Simulation summary

| Crystal | Space group | Case | Functional | Remark | ΔE_sub [eV] |
|---|---|---|---|---|---|
| TiHf2TaSe8 | P2/m | Te substituting for Se (site 2 of 4), 1 in 16 | optB88-vdW | doubtful: it includes the strain energy of another functional's geometry | 0.69 |
| CuAg2PS4 | I-4, no. 82 | Si substituting for P (Si_{P}), 1 of 4 replaced | PET-MAD-S 1.6 (machine-learned potential) | - | -1.26 |
| Sn3InPt12 | P4/mmm, no. 123 | Ni substituting for Pt (Ni_{Pt}) (site 1 of 5), 1 of 24 replaced | DFT-r2SCAN | - | 0.48 |
| Bi2S3O12 | C2/c, no. 15 | Sb substituting for Bi (Sb_{Bi}), 1 of 4 replaced | DFT-HSE06 | - | 0.70 |
| InSc2Y3N6 | C2/m, no. 12 | La substituting for Y (La_{Y}) (site 1 of 2), 1 of 9 replaced | SevenNet-l3i5+D3(BJ) (machine-learned potential) | - | 1.39 |
| In6Ag2Au5Sb2 | P1, no. 1 | Pb substituting for In (Pb_{In}) (site 4 of 6), 1 of 12 replaced | DFT-HSE06 | - | 0.41 |
| chalcopyrite magnesium germanium diphosphide | - | Pd substituting for Mg (Pd_{Mg}), 1 of 8 replaced | DFT-HSE06 | doubtful: it includes the strain energy of another functional's geometry | 1.30 |
| W4NbTiN6 | Pmm2, no. 25 | P substituting for N (P_{N}) (site 1 of 4), 1 of 12 replaced | DFT-r2SCAN | - | 2.21 |
| α-trizinc diphosphide | P42/nmc, no. 137 | Ti substituting for Zn (Ti_{Zn}) (site 1 of 3), 1 of 24 replaced | DFT-r2SCAN | - | -0.14 |
| Ga2CuAuO4 | P-6m2, no. 187 | Ag substituting for Cu (Ag_{Cu}), 1 of 4 replaced | DFT-r2SCAN | - | 0.56 |
| NiPt7Si8 | Pm, no. 6 | Au substituting for Pt (Au_{Pt}) (site 7 of 7), 1 of 14 replaced | MS0 | doubtful: it includes the strain energy of another functional's geometry | 1.80 |
| KAuSe | Cmcm | Zn substituting for Au, 1 in 8 | mBEEF | doubtful: it includes the strain energy of another functional's geometry | 1.75 |
| PdTa | P4/nmm, no. 129 | Cd substituting for Pd (Cd_{Pd}), 1 of 16 replaced | SevenNet-l3i5 (machine-learned potential) | - | 1.49 |
| Cs2GeSe4 | C2/m, no. 12 | Ba substituting for Cs (Ba_{Cs}) (site 2 of 2), 1 of 12 replaced | r²SCAN+rVV10+SOC | doubtful: it includes the strain energy of another functional's geometry | -0.64 |
| AgNb2F12 | - | O substituting for F (O_{F}) (site 3 of 6) in a sheet, 1 of 24 replaced | DFT-HSE06 | doubtful: it includes the strain energy of another functional's geometry | 2.89 |
| TaLi3SSe3 | R3m, no. 160 | As substituting for Se (As_{Se}), 1 of 12 replaced | r²SCAN+D3(BJ) | - | 2.75 |